First-principles data

At the DFT-r2SCAN level, brownmillerite Sr2In2O5 (Ima2, No. 46) (biaxial ε∥ = -1.2%, (100) plane) shows a static dielectric constant ε0 of 12.9. According to MS-B86bl, Sr3In2O6 (I4/mmm) has an effective mass of electrons of 0.31 m₀. At the DFT-PBEsol level, monoclinic FeCo3Ni2 (P2/m, No. 10) shows a magnetic moment per atom of 1.45 μB per atom. As measured, BeO (P63mc) has an electronic permittivity of 2.95 (wurtzite), a refractive index of 1.71 (average index) and a size of the birefringence of 0.014 (single crystal). According to DFT (LDA), wurtzite BeO (P6_3mc, No. 186) has a mean electronic dielectric constant ε∞ of 3.116, a static refractive index n(0) averaged over directions of 1.765 and a linear birefringence (e-ray index minus o-ray index) of 0.018.